Simulation summary

At the MS1 level, a neutral Fe-on-In antisite in Fe3In (space group P63/mmc) (24-atom cell, In-rich) (remark: doubtful: it includes the strain energy of another functional's geometry) shows a formation energy E$_f$ of 1.25 eV. According to PBEsol, the (110) Zr$_2$AgIn surface (space group P4/mmm, No. 123) (4.4 Å thick) has a DOS near E$_F$ (about ±0.2 eV) of 1.565 states/eV per atom. According to PBEsol, the (100) Cs$_2$CdGeTe$_4$ surface (space group I$\bar{4}$2m, No. 121) (13.5 Å thick) has a calculated minimum vertical band gap of 0.933 eV. According to PBEsol, Ni$_4$In$_2$Sn$_5$Bi (space group P$\bar{4}$2m, No. 111) has a polycrystalline longitudinal sound velocity of 3.979 km s⁻¹, an aggregate shear-wave velocity V$_S$ of 2.001 km s⁻¹ and a Debye temperature Θ$_D$ from the average sound velocity of 245.6 K.